Ba₂PuO₅ (space group C2/c, no. 15) / r²SCAN / conduction-band density-of-states effective mass 11 m_e / 300 K effective density of conduction-band states NC 8.7e+20 per cm³ / ΔE to next CB (same spin) 0.13 eV / mh* 9.3 m_e / mdh* 8.6 m_e / Nv at 300 K 6.3e+20 per cm³
Cs₂NdTmSe₄ (space group P2/m, no. 10) / r2SCAN+rVV10 / conduction-band density-of-states effective mass 0.92 m_e / 300 K effective density of conduction-band states NC 2.2e+19 per cm³ / energy separation to the next conduction band 0.00 eV / mh* 0.74 m_e / mdh* 1.4 m_e / Nv at 300 K 4.3e+19 per cm³
Nd₂W₂O₇(TeO₃)₂ (space group P1̄, no. 2) / r²SCAN / conduction-band density-of-states effective mass 5.3 m_e / 300 K effective density of conduction-band states NC 3e+20 per cm³ / energy separation to the next conduction band 0.09 eV / mh* 4.7 m_e / mdh* 5.2 m_e / Nv at 300 K 3e+20 per cm³
TiTcRhGe (space group F4̄3m, no. 216) / r²SCAN / conduction-band density-of-states effective mass 8.6 m_e / 300 K effective density of conduction-band states NC 6.4e+20 per cm³ / energy separation to the next conduction band 0.00 eV / mh* 0.18 m_e / mdh* 0.43 m_e / Nv at 300 K 7.1e+18 per cm³
Cs₂Pb(TeO₃)₂ (space group R3̄m, no. 166) / r²SCAN / conduction-band density-of-states effective mass 0.68 m_e / 300 K effective density of conduction-band states NC 1.4e+19 per cm³ / energy separation to the next conduction band 0.36 eV / mh* 2.7 m_e / mdh* 8.4 m_e / Nv at 300 K 6.1e+20 per cm³
C14H14N2NiO5S2 (space group P-1) / r2SCAN+rVV10 / conduction-band density-of-states effective mass 12 m_e / 300 K effective density of conduction-band states NC 9.9e+20 per cm³ / ΔE to next CB (same spin) 0.02 eV / mdh* 15 m_e / Nv at 300 K 1.4e+21 per cm³ / energy separation to the next valence band of the same spin 0.28 eV
KMg4Bi3 (space group P4/mmm) / r2SCAN+rVV10 / conduction-band density-of-states effective mass 0.43 m_e / 300 K effective density of conduction-band states NC 7e+18 per cm³ / energy separation to the next conduction band 0.95 eV / mh* 0.37 m_e / mdh* 1.2 m_e / Nv at 300 K 3.3e+19 per cm³
Cs₂PbMnBr₆ (space group P3̄m1, no. 164) / r2SCAN+U+rVV10 / conduction-band density-of-states effective mass 1.2 m_e / 300 K effective density of conduction-band states NC 3.4e+19 per cm³ / ΔE to next CB (same spin) 0.12 eV / mh* 2.3 m_e / mdh* 4.3 m_e / Nv at 300 K 2.2e+20 per cm³
CsLu₂CuS₄ (space group Cmcm, no. 63) / r²SCAN / conduction-band density-of-states effective mass 0.82 m_e / 300 K effective density of conduction-band states NC 1.9e+19 per cm³ / energy separation to the next conduction band 0.03 eV / mh* 1.6 m_e / mdh* 2.8 m_e / Nv at 300 K 1.2e+20 per cm³
KLi₂MnBr₆ (space group P1̄, no. 2) / r2SCAN+U+rVV10 / conduction-band density-of-states effective mass 11 m_e / 300 K effective density of conduction-band states NC 8.6e+20 per cm³ / ΔE to next CB (same spin) 2.82 eV / mh* 7.3 m_e / mdh* 9.2 m_e / Nv at 300 K 7e+20 per cm³
LaZr₉O₂₀ (space group P1, no. 1) / r²SCAN / conduction-band density-of-states effective mass 5.3 m_e / 300 K effective density of conduction-band states NC 3e+20 per cm³ / ΔE to next CB (same spin) 3.05 eV / exchange splitting between the conduction band minima of the two spin channels 3.11 eV / mh* 9.2 m_e / mdh* 9.4 m_e
Gd₆TeO₁₂ (space group R3̄, no. 148) / r²SCAN / conduction-band density-of-states effective mass 0.86 m_e / 300 K effective density of conduction-band states NC 2e+19 per cm³ / ΔE to next CB (same spin) 1.28 eV / mh* 5.4 m_e / mdh* 15 m_e / Nv at 300 K 1.4e+21 per cm³
MnAlW₂O₈ (space group P1̄, no. 2) / r2SCAN+U / conduction-band density-of-states effective mass 7.9 m_e / 300 K effective density of conduction-band states NC 5.6e+20 per cm³ / ΔE to next CB (same spin) 0.09 eV / mh* 19 m_e / mdh* 12 m_e / Nv at 300 K 9.9e+20 per cm³
Eu₂AtBr₃ (space group P6₃mc, no. 186) / r2SCAN+rVV10 / conduction-band density-of-states effective mass 1.1 m_e / 300 K effective density of conduction-band states NC 3.1e+19 per cm³ / ΔE to next CB (same spin) 0.00 eV / exchange splitting between the conduction band minima of the two spin channels 0.50 eV / mh* 25 m_e / mdh* 12 m_e
BaBi(BF₄)F₆ (space group Pnma, no. 62) / r²SCAN / conduction-band density-of-states effective mass 2.1 m_e / 300 K effective density of conduction-band states NC 7.8e+19 per cm³ / energy separation to the next conduction band 0.05 eV / mdh* 18 m_e / Nv at 300 K 1.8e+21 per cm³ / energy separation ΔE to the next valence band 0.00 eV
FrSeO₂F (space group P2₁/m, no. 11) / r²SCAN / conduction-band density-of-states effective mass 4.3 m_e / 300 K effective density of conduction-band states NC 2.2e+20 per cm³ / energy separation to the next conduction band 0.03 eV / mh* 5.3 m_e / mdh* 4.9 m_e / Nv at 300 K 2.8e+20 per cm³
C₁₀H₂N₄O₈Pb₃ (space group C2/c, no. 15) / r2SCAN+rVV10 / conduction-band density-of-states effective mass 3.4 m_e / 300 K effective density of conduction-band states NC 1.6e+20 per cm³ / energy separation to the next conduction band 0.00 eV / mh* 6.7 m_e / mdh* 8.5 m_e / Nv at 300 K 6.3e+20 per cm³
Hg3PuO2F6 (space group Cmmm) / r2SCAN+rVV10 / conduction-band density-of-states effective mass 7.7 m_e / 300 K effective density of conduction-band states NC 5.4e+20 per cm³ / ΔE to next CB (same spin) 0.17 eV / exchange splitting between the conduction band minima of the two spin channels 0.03 eV / mh* 2.8 m_e / mdh* 3.6 m_e
GaGe3Cl7 (space group C2/m) / r2SCAN+rVV10 / conduction-band density-of-states effective mass 1.8 m_e / 300 K effective density of conduction-band states NC 6.2e+19 per cm³ / energy separation to the next conduction band 0.42 eV / mh* 1.1 m_e / mdh* 2.1 m_e / Nv at 300 K 7.6e+19 per cm³
FrCuH₄ (space group C2/m, no. 12) / r²SCAN / conduction-band density-of-states effective mass 1.8 m_e / 300 K effective density of conduction-band states NC 6e+19 per cm³ / energy separation to the next conduction band 1.37 eV / mh* 2.7 m_e / mdh* 2.7 m_e / Nv at 300 K 1.1e+20 per cm³
GaMo₄Te₈ (space group F4̄3m, no. 216) / r2SCAN+rVV10 / conduction-band density-of-states effective mass 5.8 m_e / 300 K effective density of conduction-band states NC 3.5e+20 per cm³ / ΔE to next CB (same spin) 0.60 eV / exchange splitting between the conduction band minima of the two spin channels 0.60 eV / mh* 3.4 m_e / mdh* 4.0 m_e
SrAl2As2 (space group R-3m) / r2SCAN+rVV10 / conduction-band density-of-states effective mass 1.3 m_e / 300 K effective density of conduction-band states NC 3.6e+19 per cm³ / energy separation to the next conduction band 0.58 eV / mh* 0.20 m_e / mdh* 0.27 m_e / Nv at 300 K 3.4e+18 per cm³
KTlPuCl₆ (space group P3̄1c, no. 163) / r2SCAN+rVV10 / conduction-band density-of-states effective mass 14 m_e / 300 K effective density of conduction-band states NC 1.4e+21 per cm³ / ΔE to next CB (same spin) 0.00 eV / exchange splitting between the conduction band minima of the two spin channels 1.05 eV / mh* 12 m_e / mdh* 7.1 m_e
K₃Pm₂TmSe₆ (space group C2/m, no. 12) / r2SCAN+rVV10 / conduction-band density-of-states effective mass 1.4 m_e / 300 K effective density of conduction-band states NC 4e+19 per cm³ / energy separation to the next conduction band 0.35 eV / mh* 0.72 m_e / mdh* 1.3 m_e / Nv at 300 K 3.8e+19 per cm³
C₁₂H₁₆Br₄CuN₂ (space group P1̄, no. 2) / r2SCAN+rVV10 / conduction-band density-of-states effective mass 14 m_e / 300 K effective density of conduction-band states NC 1.4e+21 per cm³ / ΔE to next CB (same spin) 1.78 eV / mh* 43 m_e / mdh* 11 m_e / Nv at 300 K 9.4e+20 per cm³
TaV2MoO6 (space group R3) / r2SCAN+U / conduction-band density-of-states effective mass 11 m_e / 300 K effective density of conduction-band states NC 9.1e+20 per cm³ / ΔE to next CB (same spin) 0.00 eV / mh* 33 m_e / mdh* 15 m_e / Nv at 300 K 1.4e+21 per cm³
CaSc₂S₄ (space group Pnma, no. 62) / r²SCAN / conduction-band density-of-states effective mass 0.83 m_e / 300 K effective density of conduction-band states NC 1.9e+19 per cm³ / energy separation to the next conduction band 0.17 eV / mh* 0.80 m_e / mdh* 1.3 m_e / Nv at 300 K 3.6e+19 per cm³
Mn(BF₄)₂ (space group C2/m, no. 12) / r2SCAN+U+rVV10 / conduction-band density-of-states effective mass 12 m_e / 300 K effective density of conduction-band states NC 1e+21 per cm³ / ΔE to next CB (same spin) 0.00 eV / exchange splitting between the conduction band minima of the two spin channels 0.16 eV / mh* 11 m_e / mdh* 15 m_e
Cs2BiWO4(PO4) (space group Ibca) / r²SCAN / conduction-band density-of-states effective mass 2.4 m_e / 300 K effective density of conduction-band states NC 9.2e+19 per cm³ / energy separation to the next conduction band 0.07 eV / mh* 2.1 m_e / mdh* 6.7 m_e / Nv at 300 K 4.4e+20 per cm³
Li2SnF6 (space group P-31m) / r²SCAN / conduction-band density-of-states effective mass 0.81 m_e / 300 K effective density of conduction-band states NC 1.8e+19 per cm³ / mh* 12 m_e / mdh* 25 m_e / Nv at 300 K 3.1e+21 per cm³ / energy separation ΔE to the next valence band 0.00 eV
C₁₀H₁₈O₄ (space group P1̄, no. 2) / r2SCAN+rVV10 / conduction-band density-of-states effective mass 3.3 m_e / 300 K effective density of conduction-band states NC 1.5e+20 per cm³ / energy separation to the next conduction band 0.47 eV / mh* 33 m_e / mdh* 22 m_e / Nv at 300 K 2.7e+21 per cm³
MgCoF₅ (space group P2₁/c, no. 14) / r2SCAN+U / conduction-band density-of-states effective mass 24 m_e / 300 K effective density of conduction-band states NC 3e+21 per cm³ / ΔE to next CB (same spin) 0.00 eV / mh* 17 m_e / mdh* 13 m_e / Nv at 300 K 1.2e+21 per cm³